Calculated properties

* CaNi4B4 (P42/nmc): GGA-PBE formation energy -0.30 eV atom⁻¹